Computed values

Q: What does DFT-LDA give for Y on the Ca site in CaNiO3 [R-3c] (1-in-8 replacement) (remark: doubtful: it includes the strain energy of another functional's geometry)?
A: The energy of substitution is -3.83 eV.

Task: estimate the PET-MAD-S 1.6 (machine-learned potential) result for VW3Rh8 [C2/m].
Answer: bulk modulus B 224 GPa

Q: What does PET-OMat-S (machine-learned potential) give for neutral antisite Pd on the Cu sublattice in HfPd5Cu2 [C2/m] (supercell size: 32 atoms, reference: pure elements)?
A: The formation energy is 0.26 eV.

Task: estimate the GGA-PBEsol result for a Ca2Pd2In3(001) slab [C2/m] (t_film = 13.6 Å).
Answer: surface energy 1.15 J m-2

Task: estimate the GAM result for InAl3P3Sb [Pm].
Answer: polycrystalline longitudinal elastic wave velocity vl 5.785 km s⁻¹, polycrystalline transverse sound velocity 3.396 km s⁻¹ and ΘD (elastic) 387.7 K

Q: What does GGA-PBEsol give for the neutral Sb vacancy in SrCa8Sb6 [R-3] (supercell size: 30 atoms, reference: pure elements) (remark: doubtful: it relaxed to a cell whose proportions differ from the given one's by over 8%)?
A: The formation energy is 3.51 eV.

Q: What does GGA-PBEsol give for Se on the I site (5-fold site) in K2PtI6 [P4/mnc] (1-in-24 replacement)?
A: The net spin magnetisation per cell is 1 Bohr magnetons and the maximum local spin moment is 0.348 Bohr magnetons.

Q: What does r2SCAN meta-GGA give for neutral interstitial O in Bi4V2O11 [P-1] (supercell size: 34 atoms, reference: pure elements)?
A: The formation energy is 0.69 eV.

Task: estimate the SCAN result for Mg5Ni [P-62m].
Answer: near-Fermi-level density of states (DOS, window half-width ≈ 0.4 eV) 0.421 states/eV per atom

Task: estimate the GGA-PBEsol result for CdZn3Se2Te2 [P3m1].
Answer: elastic constant C44 17.30 GPa, isotropic Poisson ratio (VRH) 0.325, polycrystalline longitudinal elastic wave velocity vl 3.739 km s⁻¹, polycrystalline transverse sound velocity 1.906 km s⁻¹ and ΘD (elastic) 213.2 K

Q: What does HSE06 hybrid DFT give for Pb substituting for Ru in RuAl2 [Fddd] (1 in 8) (remark: doubtful: it includes the strain energy of another functional's geometry)?
A: The energy of substitution is 7.24 eV.

Task: estimate the GAM result for Ag substituting for Ta in TaS2 [R-3m] (1 in 8) (remark: doubtful: it includes the strain energy of another functional's geometry).
Answer: energy of substitution 3.40 eV